Calculations on Li2PdO2 in Immm, orthorhombic (evaluated at temperature T = 600 K) with r2SCAN yield a median speed (heat carriers along the best direction) of 3.5 km/s and a median lifetime (heat carriers along the best direction) of 2.9 ps.
With r2SCAN+U, we obtain for V2O3 (divanadium trioxide) in P-1, triclinic (evaluated at temperature T = 300 K) a frequency below which heat is carried in 100 nm grains (50%) of 133 cm-1 and a frequency below which heat is carried in 100 nm grains (90%) of 300 cm-1.